Calculations on the reaction MoF6 → MoF5* + F* (opening one of the surface's Si-O bonds) on SiOCH model surface of methylated a-SiO₂ (2.8 Si-CH₃/nm², 1.4 OH/nm²) (supercell area 1.45 nm², p_gas = 10 Pa) with transition-state theory on ωB97M-V//r²SCAN+rVV10 (remark: r2SCAN+rVV10 missed its lab check on sticking probabilities; one patch of a glass that a learned potential made; the product can fall back, so it assumes a further step that takes 1 s; the slab may have a lower form; with estimated vibrations) yield a log10 of the net rate per site in s⁻¹ at 150 °C, for this reaction in the absence of competing ones of -6.6, a log10 of the net rate per site in s⁻¹ at 250 °C, for this reaction in the absence of competing ones of -7.1, a log10 of the net rate per site in s⁻¹ at 350 °C, for this reaction in the absence of competing ones of -8.1 and a log10 of the net rate per site in s⁻¹ at 450 °C, for this reaction in the absence of competing ones of -8.9. Calculations on an isolated neutral Zn–Kr atom pair (screened-to-unscreened ratio of the internuclear potential, for the lowest state found) with scalar-relativistic r²SCAN (remark: not checked against measurements) yield a screening function Φ(R = 3.25 Å) of 1.66e-05 and a screening function Φ(R = 3.5 Å) of 7.1e-06.